Simulation summary

With CAM-B3LYP, we obtain for neutral interstitial H (H_i) in BeZnTe2 (space group #115) (cell size N_atoms = 32) a theoretical widest gap in the density of states around EF of 3.823 eV, a theoretical E_LUMO − E_HOMO of 3.823 eV, a total magnetization of the cell of 1 Bohr magnetons and a highest spin moment of any atom of 0.170 Bohr magnetons.
With HSE, we obtain for S substituting for Te (S_Te) in LaTlSeTe (space group #160) (x_S = 14.3%) a theoretical widest gap in the density of states around EF of 2.002 eV and a theoretical E_LUMO − E_HOMO of 2.002 eV.
With HLE17, we obtain for Be substituting for As (Be_As) in Sb2AsS2 (space group #12) (1 of 6 replaced) a theoretical widest gap in the density of states around EF of 0.759 eV.
With HSE, we obtain for Si substituting for Cu (Si_Cu) (site 1 of 2) in BaCu3O4 (space group #65) (1 of 12 replaced) (remark: doubtful: the moment doesn't fit the electron count, so bands are partly filled on this k-mesh) a theoretical widest gap in the density of states around EF of 1.698 eV, a theoretical E_LUMO − E_HOMO of 0.000 eV, a total magnetization of the cell of 3.25 Bohr magnetons and a highest spin moment of any atom of 0.640 Bohr magnetons.
Calculations on Al substituting for Pb (Al_Pb) (site 1 of 5) in Pb5Sn2S5Se2 (space group #8) (1 of 15 replaced) with r²SCAN yield a theoretical widest gap in the density of states around EF of 0.537 eV and a theoretical E_LUMO − E_HOMO of 0.000 eV.
With HISS, we obtain for CrGaF4 (space group #15) a theoretical widest gap in the density of states around EF of 2.844 eV, a theoretical E_LUMO − E_HOMO of 2.844 eV and a highest spin moment of any atom of 2.590 Bohr magnetons.
Calculations on Ga3AlP2As2 (space group #6) with GGA-PBEsol yield a theoretical widest gap in the density of states around EF of 1.212 eV and a theoretical E_LUMO − E_HOMO of 1.212 eV.
With RS-DDH, we obtain for a neutral Zn interstitial in CdZn7SeTe7 (space group Pm) (32-atom cell) a theoretical widest gap in the density of states around EF of 0.905 eV and a theoretical E_LUMO − E_HOMO of 0.905 eV.